First-principles data

According to r2SCAN+U, iron metagermanate clinopyroxene [#15] has a mean on site force constant (Fe) of 159 N/m, a mean on site force constant (Ge) of 561 N/m and a mean on site force constant (O) of 252 N/m.

At the r2SCAN+rVV10 level, Sn2CdMgP4 [#82] shows a mean on site force constant (Mg) of 105 N/m, a mean on site force constant (Cd) of 94 N/m, a mean on site force constant (Sn) of 188 N/m and a mean on site force constant (P) of 160 N/m.

At the DFT-r2SCAN level, Zn2CaP2 [#164] shows a mean on site force constant (Ca) of 79 N/m, a mean on site force constant (Zn) of 85 N/m and a mean on site force constant (P) of 141 N/m.

According to DFT-r2SCAN, NaNdO2 [I41/amd] has a mean on site force constant (Na) of 56 N/m, a mean on site force constant (Nd) of 224 N/m and a mean on site force constant (O) of 124 N/m.

According to r2SCAN+rVV10, TaRb3S4 [#62] has a mean on site force constant (Rb) of 30 N/m, a mean on site force constant (Ta) of 462 N/m and a mean on site force constant (S) of 127 N/m.

At the DFT-r2SCAN level, Cu2LuO4 [#15] shows a mean on site force constant (Lu) of 199 N/m, a mean on site force constant (Cu) of 322 N/m and a mean on site force constant (O) of 209 N/m.

At the DFT-r2SCAN level, TiHfCa2O6 [#14] shows a mean on site force constant (Ca) of 120 N/m, a mean on site force constant (Hf) of 382 N/m, a mean on site force constant (Ti) of 318 N/m and a mean on site force constant (O) of 187 N/m.

According to DFT-r2SCAN, BiTeO4 [C2] has a mean on site force constant (Bi) of 178 N/m, a mean on site force constant (Te) of 511 N/m and a mean on site force constant (O) of 190 N/m.

At the DFT-r2SCAN level, CmCl3 [#176] shows a mean on site force constant (Cm) of 119 N/m and a mean on site force constant (Cl) of 73 N/m.

According to DFT-r2SCAN, WY6O12 [#148] has a mean on site force constant (Y) of 241 N/m, a mean on site force constant (W) of 542 N/m and a mean on site force constant (O) of 191 N/m.

At the DFT-r2SCAN level, Cu2CdSnSe2S2 [Fmm2] shows a mean on site force constant (Cu) of 56 N/m, a mean on site force constant (Cd) of 87 N/m, a mean on site force constant (Sn) of 187 N/m, a mean on site force constant (Se) of 127 N/m and a mean on site force constant (S) of 130 N/m.

At the r2SCAN+U level, Mn2CaBaO5 [#123] shows a mean on site force constant (Ba) of 125 N/m, a mean on site force constant (Ca) of 132 N/m, a mean on site force constant (Mn) of 298 N/m and a mean on site force constant (O) of 163 N/m.

At the r2SCAN+rVV10 level, CsSmCdTe3 [Cmcm] shows a mean on site force constant (Cs) of 24 N/m, a mean on site force constant (Sm) of 86 N/m, a mean on site force constant (Cd) of 79 N/m and a mean on site force constant (Te) of 80 N/m.

According to r2SCAN+rVV10, GdFe(CN)6·4H2O [#63] has a mean on site force constant (Gd) of 237 N/m, a mean on site force constant (Fe) of 529 N/m, a mean on site force constant (C) of 721 N/m, a mean on site force constant (O) of 576 N/m, a mean on site force constant (N) of 649 N/m and a mean on site force constant (H) of 273 N/m.

According to DFT-r2SCAN, NaAuS2O8 [#14] has a mean on site force constant (Na) of 35 N/m, a mean on site force constant (Au) of 466 N/m, a mean on site force constant (S) of 1190 N/m and a mean on site force constant (O) of 372 N/m.

According to DFT-r2SCAN, Ga2FeSe4 [#111] has a mean on site force constant (Fe) of 121 N/m, a mean on site force constant (Ga) of 149 N/m and a mean on site force constant (Se) of 128 N/m.

At the r2SCAN+rVV10 level, Ca2SrBa3Te6 [#12] shows a mean on site force constant (Ba) of 65 N/m, a mean on site force constant (Sr) of 67 N/m, a mean on site force constant (Ca) of 51 N/m and a mean on site force constant (Te) of 63 N/m.

At the r2SCAN+rVV10 level, Ba2Sb [#139] shows a mean on site force constant (Ba) of 37 N/m and a mean on site force constant (Sb) of 49 N/m.

According to DFT-r2SCAN, V2ZrSe4 [#8] has a mean on site force constant (Zr) of 167 N/m, a mean on site force constant (V) of 116 N/m and a mean on site force constant (Se) of 131 N/m.

According to r2SCAN+U, V2O3 [Iba2] has a mean on site force constant (V) of 292 N/m and a mean on site force constant (O) of 212 N/m.

At the r2SCAN+rVV10 level, chalcostibite-type copper antimony diselenide shows a mean on site force constant (Cu) of 68 N/m, a mean on site force constant (Sb) of 99 N/m and a mean on site force constant (Se) of 113 N/m.

At the DFT-r2SCAN level, LiCs2AsO4 [#36] shows a mean on site force constant (Cs) of 40 N/m, a mean on site force constant (Li) of 72 N/m, a mean on site force constant (As) of 786 N/m and a mean on site force constant (O) of 225 N/m.

According to DFT-r2SCAN, Ir3ScB4 [#176] has a mean on site force constant (Sc) of 191 N/m, a mean on site force constant (Ir) of 297 N/m and a mean on site force constant (B) of 186 N/m.

At the DFT-r2SCAN level, sodium borohydride (NaBH4) [#137] shows a mean on site force constant (Na) of 26 N/m, a mean on site force constant (B) of 502 N/m and a mean on site force constant (H) of 143 N/m.